Simulation summary

At the SevenNet-0 (machine-learned potential) level, AlGaYN3 (space group Cm, monoclinic) shows a VRH shear modulus G of 49.16 GPa, a Young's modulus E in the Hill approximation of 131.3 GPa, a max. Γ phonon freq. (computed cell) of 688.8 cm-1, a Hill-averaged Poisson ratio of 0.335, a polycrystalline longitudinal elastic wave velocity v_l of 6.546 km s⁻¹ and a transverse acoustic velocity v_T in polycrystalline form of 3.259 km s⁻¹.
At the LAK level, Mo3WTaP5 (space group P3m1, trigonal) shows an average DOS within approximately ±0.4 eV of the Fermi level of 0.374 states/eV per atom.
At the SevenNet-l3i5 (machine-learned potential) level, Sn substituting for Ga in a sheet of GaS (1 in 18) shows a ΔE_sub of 0.52 eV.
At the LDA level, neutral interstitial Sc (Sc(i)) in AlInSc2O6 (space group R3, rhombohedral) (40-atom host supercell, chemical potentials taken from the elemental phases) (remark: doubtful: it includes the strain energy of another functional's geometry) shows an E_form of 0.65 eV.
At the PBEsol level, the (11-20) facet of NiCo2Si6 (space group P-3m1, trigonal) (thickness t = 7.5 Å) shows an average DOS within approximately ±0.2 eV of the Fermi level of 0.531 states/eV per atom.
At the PET-OMat-S (machine-learned potential) level, Ni3Ge2 (space group P-6m2) shows a bulk modulus B of 158 GPa.
At the PBEsol level, a neutral Al-on-Ga antisite defect (Al(Ga)) (site 3 of 4) in AlGa2P3 (space group P3m1, trigonal) (48-atom host supercell, chemical potentials taken from the elemental phases) shows an E_form of -0.33 eV.
According to r2SCAN, a neutral interstitial O atom (O(i)) in Pb2Rh (space group I4/mcm, tetragonal) (simulation box of 24 atoms) has an average DOS within approximately ±0.4 eV of the Fermi level of 0.501 states/eV per atom.
According to r2SCAN, the (100) facet of alpha-KHF2 (space group I4/mcm, tetragonal) (thickness t = 8.4 Å) has an E_vac − E_VBM of 8.59 eV.
According to SCAN, Ta substituting for Ti in Hf3TiC4 (space group Pmmm) (1 in 4) has an average DOS within approximately ±0.4 eV of the Fermi level of 0.142 states/eV per atom.
According to PBE, the (001) facet of rock-salt TiN (space group Fm-3m, cubic) (thickness t = 12.7 Å) has a surface energy γ of 1.19 J/m^2.
According to SevenNet-l3i5 (machine-learned potential), a Cd-for-In substitution (Cd(In)) in AlInHf4C2 (space group P-6m2, hexagonal) (on 1 of 4 sublattice sites) has a ΔE_sub of 0.53 eV.
At the PET-OMAD-S (machine-learned potential) level, ordered Rb0.5K0.5H (space group R-3m, rhombohedral) shows a cell volume per atom of 24.2 Å³/atom.
At the optB88-vdW level, WMoN2 (space group Pmc21) shows an average DOS within approximately ±0.4 eV of the Fermi level of 0.389 states/eV per atom.
At the r2SCAN level, a neutral Sn vacancy defect (v(Sn)) in SnRb2Br3Cl3 (space group Fmm2, orthorhombic) (simulation box of 36 atoms) shows an average outward displacement of the defect's nearest neighbors of -0.330 Å and a maximum host-atom displacement Δr_max of 2.023 Å.
According to PBE, a neutral I vacancy defect (v(I)) in rock-salt CsI (simulation box of 32 atoms) has a total magnetization of the cell of 0.922 μ_B and a largest on-site spin moment of 0.156 μ_B.
At the PBE+D3(BJ) level, the (110) facet of zinc-blende GaP (thickness t = 9.6 Å) (remark: doubtful: it includes the strain energy of another functional's geometry) shows a surface energy γ of 1.08 J/m^2. As measured, it has a surface energy of 0.94 J/m² ((110) face, fracture energy, fracture experiments).
According to PBE, the (110) facet of CrTiH (space group Amm2, orthorhombic) (thickness t = 5.0 Å) (remark: doubtful) has an average DOS within approximately ±0.2 eV of the Fermi level of 0.884 states/eV per atom.
According to LDA, a neutral Zn vacancy defect (v(Zn)) (site 2 of 4) in ordered Cd0.2Zn0.8O (space group Cm, monoclinic) (30-atom host supercell, chemical potentials taken from the elemental phases) (remark: doubtful: it includes the strain energy of another functional's geometry) has an E_form of 6.27 eV.
According to LDA, Th2O2SeS (space group P4mm, tetragonal) (remark: doubtful: it includes the strain energy of another functional's geometry) has a ThOSe–ThOS mixing energy (P4/nmm endmembers as reference) of 11.09 meV per atom.
According to HSE06, InAlN2 (space group P3m1) has a calculated max. energy gap near E_F of 1.666 eV and a calculated occupied-unoccupied gap of 1.666 eV. When Al0.5In0.5N (alloy, wurtzite, P63mc) is measured, the optical gap is 2.56 eV (film, sputtered on sapphire, degenerate n-type 10^20-10^21 cm-3, Burstein-Moss shifted).
At the PBE level, N substituting for S in Tl3VS4 (space group I-43m) (1 in 16) (remark: doubtful: it includes the strain energy of another functional's geometry) shows a ΔE_sub of 2.67 eV.
At the PBE level, the (11-20) facet of LuRbSe2 (space group R-3m, rhombohedral) (thickness t = 8.3 Å) shows an electron affinity χ of 2.30 eV.
According to rev-vdW-DF2, GeSb2STe3 (space group R3m) has a cell volume per atom of 28.9 Å³/atom.